Calculated properties

Q: What does GGA-PBE give for PbCaO2 [Pmma]?
A: The formation energy per atom is -1.9 eV atom⁻¹.

Task: estimate the PET-MAD-S 1.6 (machine-learned potential) result for AlIn2N2Sb [I-4m2].
Answer: formation energy per atom -0.3 eV atom⁻¹

Task: estimate the SCAN result for Ga2In2N3Sb [P1] (remark: doubtful: it includes the strain energy of another functional's geometry).
Answer: formation energy per atom 0.0 eV atom⁻¹

Q: What does r²SCAN give for Zn3Mg2Te5 [R3m] (remark: doubtful: it includes the strain energy of another functional's geometry)?
A: The formation energy per atom is -0.7 eV atom⁻¹.

Q: What does LDA give for RuIrGe2 [Pmc2_1] (remark: doubtful: it includes the strain energy of another functional's geometry)?
A: The formation energy per atom is -0.3 eV atom⁻¹.

Q: What does GGA-PBEsol give for a sheet of WMoTe4?
A: The formation energy per atom is -0.2 eV atom⁻¹.

Task: estimate the r2SCAN+D3(BJ) result for InSbS3 [C2/m].
Answer: formation energy per atom -0.5 eV atom⁻¹

Task: estimate the BLYP result for Al2Ga3InN6 [P3m1] (remark: doubtful: it includes the strain energy of another functional's geometry).
Answer: formation energy per atom -0.6 eV atom⁻¹

Q: What does GGA-PBEsol give for AlGaNAs [Cm] (ordered Cm structure with 58% unlike-atom pairs)?
A: The formation energy per atom is -0.5 eV atom⁻¹.

Task: estimate the GGA-PBE result for InAlP2 [P3m1] (remark: doubtful: it includes the strain energy of another functional's geometry).
Answer: formation energy per atom -0.2 eV atom⁻¹

Task: estimate the LDA result for Ta2Si4C3Ge3 [P3m1] (remark: doubtful: it includes the strain energy of another functional's geometry).
Answer: formation energy per atom 0.1 eV atom⁻¹

Task: estimate the MACE-MPA-0+D3(BJ) (machine-learned potential) result for NiCsCl3 [P6_3/mmc].
Answer: formation energy per atom -1.4 eV atom⁻¹